First-principles data

With PBEsol, we obtain for ZnCuNiLa [R3m] a lowest zone-center optical phonon frequency (negative if imaginary) of 83.50 cm⁻¹, a phonon-limited in-plane resistivity ρab at 300 K of 24.45 μΩ cm, a ρph(300 K) along c of 64.51 μΩ cm, an EPC constant λ of 0.557 and an electron MFP at 300 K of 4.397 nm.
With HSE06+D3, we obtain for GaCl [C2/m] a lowest zone-center optical phonon frequency (negative if imaginary) of 71.46 cm⁻¹.
Calculations on Rh4Zr4Zn3Mg [I4mm] (under uniaxial strain of -2.4% in the [001] direction) with MS0 yield a density of states within about 0.4 eV of the Fermi energy of 0.626 states/eV per atom.
Calculations on BiInRb2I6 [R-3] with r²SCAN yield a calculated minimum direct band gap of 1.210 eV.